DFT results

## I16Pb7Zn in Cm, spin polarisation off
rev-vdW-DF2 results
ρ_calc: 5.79 g/cm³

## AlCuPt2(110) slab in Fm-3m
r²SCAN results
work function: 5.15 eV

## Cu2Se3Si in Cc
r²SCAN+rVV10 results
ρ_calc: 5.32 g/cm³
energy relative to competing phases: 17 meV per atom
cohesive energy (E_coh): 3.87 eV atom⁻¹
expt.: density 5.15 g/cm³ (β, monoclinic)

## GaSb with 40% AlSb, doped with 10^19.35 cm⁻³ Zn, grown at 695 °C with anion share 0 and 10^−4 bar of hydrogen, annealed at 350 °C
r²SCAN results
remark: in holes, at the solubility limit
base-10 logarithm of the doping limit per cm³: 20.20

## AuHf2Pd5 in P4/mmm
r²SCAN results
net magnetization: 0.00 Bohr magnetons per atom

## ordered Ga0.5Al0.5N(01-18) slab in R3m
HSE06, with the vacuum from r²SCAN+rVV10 results
ionization potential from the HSE06 hybrid functional: 6.53 eV
electron affinity χ of the lowest-energy surface calculated with HSE06: 2.32 eV

## Ca2MnNiO6 in R3
r²SCAN+U results
atomic volume: 11.4 Å³/atom

## RbPd2Ge2 in I4/mmm
r²SCAN results
atomic volume: 24.4 Å³/atom